DFT results

excess nitrogen atom in a-WSi₂, in one cell, at the most stable site, with nearby atoms Si 1.78, Si 1.80, Si 1.81, W 2.24 Å away, without zero-point energy by RPBE on rescaled r²SCAN geometries (remark: not checked against measurements; a learned potential made the glass) => dissolution energy per atom from gaseous N₂ at the most stable site -0.07 eV
excess nitrogen atom in a-MoN, one simulated sample, most stable site, local environment of Mo at 2.02, 2.04, 2.09 and 2.13 Å, neglecting zero-point motion by RPBE on rescaled r²SCAN geometries (remark: not checked against measurements; a learned potential made the glass) => dissolution energy per atom from gaseous N₂ at the most stable site 0.10 eV
an extra N atom in amorphous TiSi, mean over cells, without zero-point energy by PBEsol on rescaled r²SCAN geometries (remark: not checked against measurements; a site's energy may be too low, if the glass itself settled; a learned potential made the glass) => dissolution energy per atom from gaseous N₂ at the most stable site -2.39 eV
excess hydrogen atom in a-Ru₅₀Ta₅₀, not ZPE-corrected, mean across cells by PBEsol on rescaled r²SCAN geometries (remark: the same calculation in r2SCAN missed its lab check on diffusion barriers; a learned potential made the glass) => dissolution energy per atom from gaseous H₂ at the most stable site -0.46 eV